First-principles data

Within r2SCAN+rVV10, an intact Si-O bond near the interface of m-HfO₂(001) on amorphous SiO₂ (0.6 Å into the amorphous SiO2 from interface 1, total charge 0, reaction: Si-O + NH3 → Si-NH2 + H-O) (remark: one path at one site in one model; the bonds that change differ from those named; more than one step, with one saddle converged; not checked against measurements) is found to have a transition-state energy relative to the isolated neutral site and gas-phase NH₃ of 1.10 eV.
Within one-shot HSE06 on r2SCAN+rVV10 orbitals and geometries, a free-standing (111) slab of polar orthorhombic (Pca21) ZrO₂ with 5 cation layers (polar axis c, with 1 HCl taken up on each face per 46 Å² cell) (remark: not checked against measurements; it may have no barrier to the lower form; sensitive to the arrangement of H; only metastable; the k-mesh can miss a band edge) is found to have an ionization energy at the positive polar face of 7.16 eV and an electron affinity χ of the positively poled surface of 2.98 eV.
Within HSE06-D3//r2SCAN+rVV10, acetylacetone (enol) adsorbed on AlN(10-10), with one NH2 on each top Al and one H on each top N (coverage 1.08 per nm², reacted: split into C5H7O2 (unbound) and H (on N), 1 O-H bond opened) (remark: not checked against measurements; other products may be lower) is found to have an adsorption energy of the reacted state relative to the gas-phase molecule (negative if exothermic) of -1.22 eV.
(Hf, C)-codoped zb-Al₀.₆₇Sc₀.₃₃N (Hf on 4.17% of cation sites, C on 4.17% of anion sites) (stress-free, one quasi-random Al30Sc16Hf2C2N46 cell) was studied in r2SCAN+rVV10, where its Q_Bader(Al), mean equals 2.47 e, its Q_Bader(Sc), mean equals 1.87 e, its Q_Bader(Hf), mean equals 2.22 e, its Q_Bader(N), mean equals -2.24 e and its Q_Bader(C), mean equals -2.84 e.
An O atom (bonded to 4 In; 2.70 Å from the defect) at an O vacancy (charge 0; the missing O was bonded to 4 In; nearest metals In at 1.9 Å, In at 1.9 Å, In at 2.3 Å, In at 2.4 Å and In at 3.8 Å) in amorphous In-Zn oxide (In:Zn = 5:1) was studied in r²SCAN (remark: such values missed their lab check; a learned potential made the glass; it may ionize in a larger cell), where its ¹⁷O quadrupolar coupling constant C_Q equals 2.87 MHz and its EFG tensor asymmetry equals 0.57.
the reaction Si3H8* + Cl* → SiH3SiH2SiH2* + HCl* on Ru/Si-terminated CsCl-type RuSi(110) precovered with 7.2 Cl per nm² (0.97 nm² cell) was studied in optB88-vdW//rev-vdW-DF2 (remark: not checked against measurements; the surface itself rearranges; the layer rearranges into a higher form than its reference, and a lower one may exist; it may split as it lands; an adsorbed state may be short-lived), where its Δ_rE for separately adsorbed species equals 1.06 eV.
Within r2SCAN+rVV10 with HSE06 band edges, interstitial Au in 2H-MoTe2 (P63/mmc) (with the pure elements as reservoirs) (remark: a lower state may be missing; not checked against measurements) is found to have a formation energy with the Fermi level at midgap of 1.67 eV and a q minimizing the formation energy E_f(q) at E_F = E_g/2 above the VBM of 1 e.
Within HSE, a pair made of a Hf-site vacancy and W on the Hf site in monoclinic hafnia (P2₁/c, No. 14) (net spin 1 μB at charge -1 and 0 μB at charge -2) (remark: one charge is never the lowest (negative U); such values missed their lab check) is found to have an effective mode energy in charge state -1, one-dimensional -1/-2 configuration coordinate of 29 meV, a relaxation energy in charge state -2, from the equilibrium geometry of charge state -1 of 1.59 eV, a Huang–Rhys factor S for relaxation in charge state -2 from the geometry of charge state -1 of 42, an effective mode energy in charge state -2, one-dimensional -1/-2 configuration coordinate of 34 meV and a full width at half maximum of the emission band at 0 K for electron capture at charge -1 of 0.58 eV.
Within optB88-vdW//rev-vdW-DF2, the reaction Rh(CH2CHCHCH2)(Cp)* + O* → Rh(CH2CHCCH2)(Cp)* + OH* on Rh(211) precovered with 7.9 O per nm² (1.78 nm² cell) (remark: the same calculation in rev-vdW-DF2 missed its lab check on clean surfaces' barriers; the layer rearranges into a higher form than its reference, and a lower one may exist; the barrier may be too high, as the path starts above the reactants' lowest state) is found to have an activation barrier with respect to the separately adsorbed reactants of 1.76 eV.
An N atom (in F2N; bonded to 2 F, and to Ge of the surface) of reacted NF3 (split into F2N (on Ge) and F (on Ge)) on Ge(100)-(2×1):H with H–Ge–Ge–H dimers (coverage 0.78 per nm²) was studied in HSE06 ΔSCF on r2SCAN+rVV10 geometries (remark: not checked against measurements; other products may be lower; less sure, as electrons probably drifted into a level that the hole pulls down), where its ΔBE(N 1s) vs. gas-phase NF₃ (reference N bonded to 3 F) equals -7.92 eV.
Within r2SCAN on HSE06 geometries, a pair made of Cl on the C site and a C-on-Si antisite defect in 4H-silicon carbide (4H polytype, charge 0, spin 1/2, on the hexagonal site of C and the quasi-cubic site of Si, about Cs symmetry, nucleus: Si with 4 C at 1.88 to 1.91 Å and 1 Si at 2.65 Å, 2.65 Å from the atom with the most spin, mean of 2 alike) is found to have a Voronoi spin population of the atom of 0.055 electrons.
An interstitial Ta atom in ordered Ga₀.₈₇₅Al₀.₁₂₅As (F-43m, No. 216) (an ordered alloy) was studied in r²SCAN (remark: the spin is unsure; a lower state may be missing), where its no. of unpaired e⁻ (charge +2) equals 3, its no. of unpaired e⁻ (charge +1) equals 2, its no. of unpaired e⁻ (charge 0) equals 1, its Ta site-projected magnetic moment inside the PAW augmentation sphere, defect charge +2 equals 1.45 μB, its Ta site-projected magnetic moment inside the PAW augmentation sphere, defect charge +1 equals 0.98 μB and its Ta site-projected magnetic moment inside the PAW augmentation sphere, defect charge 0 equals 0.52 μB.
The reaction O-GeCl3* + H2O → O-GeCl2(OH)* + HCl (co-reactant's ligand exchange; following O-H* + GeCl4 → O-GeCl3* + HCl; the grafted Ge is bonded to one O of the surface) on α-cristobalite SiO₂(101) surface with 4.9 single silanol groups/nm² (1.63 nm² cell) was studied in transition-state theory on HSE06-D3(BJ)//r2SCAN+rVV10 with a ωB97M-V cluster correction (remark: r2SCAN+rVV10 missed its lab check on barriers), where its log10(k/s⁻¹) from the adsorbed state at 300 °C equals 3.1 and its log10(k/s⁻¹) from the adsorbed state at 400 °C equals 4.2.
Within r2SCAN+rVV10//rev-vdW-DF2, Ir(CH₂CHCH₂)(CH₂CHCH)* → Ir(CH₂CHCH₂)* + CH₂CHCH* on the (110) face of IrAl, Al/Ir-terminated, with 5.9 AlCl nm⁻² preadsorbed (1.02 nm² cell) (remark: this method puts whole depositions too far uphill; the layer rearranges into a higher form than its reference, and a lower one may exist; an adsorbed state may be short-lived) is found to have a Δ_rE for separately adsorbed species of -2.38 eV.
solid Ga(C8H14NO)(NMe2)2 (C8H14NO has SMILES CC([O-])=CC(C)=NC(C)C) (molecular crystal, space group P21/c, 4 formula units per primitive cell) was studied in rev-vdW-DF2 (remark: this method missed its lab check on differences between like compounds; this functional's sublimation energies depend on the pseudopotentials), where its heat of sublimation at 298 K equals 116.9 kJ mol⁻¹.
Br_S-doped cubic ZnS (F-43m) at 3.12% S-site occupancy (8.0×10^20 cm^-3) (periodic array of neutral dopants, at the undoped r2SCAN lattice, no spin-orbit coupling) was studied in LAK on r2SCAN geometries (remark: the same calculation in HSE06 missed its lab check), where its computed change in E_g on adding as many electrons to the undoped host in jellium equals -0.001 eV.
hydrogen at an interstitial site near the junction of orthorhombic-phase Hf₀.₅Zr₀.₅O₂(100) and amorphous SiO₂ (2.3 Å into the orthorhombic Hf0.5Zr0.5O2 from interface 1, bonded to 1 O at charge +1, bonded to 1 Si at charge -1) was studied in HISS (remark: one site in one model; its depth differs with its charge; the same calculation in HSE06 missed its lab check), where its position of the +1/-1 level above the valence-band top of orthorhombic Hf₀.₅Zr₀.₅O₂ equals 4.14 eV.
Within r2SCAN+rVV10, Ho-doped polar orthorhombic HfO₂ (Pca2₁) with Ho on 6.25% of cation sites and charge-compensating vacancies on 1.56% of O sites (stress-free, one quasi-random Hf30Ho2O63 cell, uniform polarization reversal with the polar and spacer layers swapping roles) (remark: another path to the same state is lower; 4f levels left out) is found to have a volume per cation at the transition state of 35.58 Å³ and a computed band gap (at the transition state) of 4.0 eV.
a Si DB backed by three C atoms near the 4H-SiC(1-100)/SiO₂ interface (0.2 Å into the 4H-SiC from interface 1, total charge 0, reaction: Si• + HF → Si-F + H) was studied in LC-ωPBE (remark: one path at one site in one model; the released atom ends up bonded, not free; the products have a lower arrangement; not checked against measurements), where its energy of the reaction-path end point relative to the neutral dangling bond and HF at infinite separation equals 0.00 eV.
Within r²SCAN, a hydroxyl's H at an O vacancy holding two H (charge +2) in amorphous mixed oxide of indium, gallium and zinc in the atomic proportions 4:1:1 (remark: such values missed their lab check, which had only other elements; a learned potential made the glass; some sites aren't minima in HSE06; some sites include a lasting rearrangement of the glass) is found to have a ²H C_Q magnitude (mean of 7 sites) of 0.234 MHz, a lowest absolute value of C_Q(²H) across 7 sites of 0.165 MHz, a largest ²H NMR quadrupolar coupling magnitude C_Q in a set of 7 sites of 0.300 MHz and a standard deviation (1σ) of the magnitude of the ²H quadrupolar coupling constant C_Q over 7 sites of 0.051 MHz.
Within r²SCAN, a Si vacancy with added 4 H near the interface of pseudomorphic Si0.75Ge0.25 on Si(001) (3.4 Å into the Si0.75Ge0.25 from interface 1) (remark: one site in one model; a nearby site is lower; a lower state of another sort isn't counted; not checked against measurements) is found to have an E_bind(4 H) referenced to free atoms, positive for binding, q = 0 for both initial and final states of 11.95 eV and an E_b relative to 4 isolated H atoms (E_b > 0 if bound), E_F at the valence band maximum of Si₀.₇₅Ge₀.₂₅ of 11.95 eV.
C diffusion along the coincidence interface of Ir(111) with Ta-terminated WC-type TaN(0001) (matched at 16:13 surface cells, rotated by 13.9°, TaN strained by 2.7% and 2.7%) was studied in RPBE (remark: the same calculation in r2SCAN missed its lab check; an idealized interface), where its relative energy of substitutional C, referenced to the most stable C state there equals 1.77 eV and its energy difference between interstitial C and the most stable state of C there equals 0.00 eV.
An O atom (bonded to 1 In and 2 Ga; 3.56 Å from the defect) at an O vacancy holding two H (charge +2; as one H on metal and a hydroxyl; the missing O was bonded to 2 In and 1 Ga; nearest metals Ga at 1.9 Å, In at 2.3 Å, In at 2.4 Å, In at 3.4 Å and Ga at 3.5 Å) in a-InGaO (In:Ga = 1:2) was studied in r²SCAN (remark: not checked against measurements; a learned potential made the glass; includes a lasting rearrangement of the glass; without the cell's charged background, about 0.2 eV higher per unit of positive charge; with the core hole its sign may differ), where its O 1s BE shift (initial state only) vs. mean O BE of the defect-free film equals -0.42 eV and its O 1s binding energy shift in the initial-state approximation, relative to the same atom without the defect equals -0.35 eV.
Within HSE, a pair made of Mg on the Ga site and Ge on the Ga site in beta-gallium(III) oxide (C2/m, No. 12) (charge +1, spin 1/2, on the Ga site with 4 O at a mean 1.84 Å and the Ga site with 6 O at a mean 2.00 Å, about C1 symmetry, nucleus: Ga with 4 O at 1.82 to 1.91 Å, 3.27 Å from the atom with the most spin) is found to have a Voronoi spin population of the atom of -0.004 electrons, a s contribution to the site's PAW-sphere spin magnetisation of -0.002 electrons, a N_p↑ − N_p↓ in the atom's PAW sphere of -0.004 electrons and a N_d↑ − N_d↓ in the atom's PAW sphere of 0.002 electrons.